Calculations on spinel Mn$_{2}$GaO$_{4}$ with PBE+U yield a magnetic moment per atom of 1.29 μB/atom.
Calculations on HfTi$_{2}$Cr$_{2}$N$_{5}$ (space group R3m) with DFT-LDA yield a magnetic moment per atom of 0.41 μB/atom.